Calculated properties

Al replacing Ta at the (10-11) twin boundary in TaN with the WC structure, solute coverage of one atom per 0.90 nm²
functional: PBEsol
remark: not checked against measurements
E$_{seg}$,min (from a substitutional site in bulk TaN, negative if bound): -1.01 eV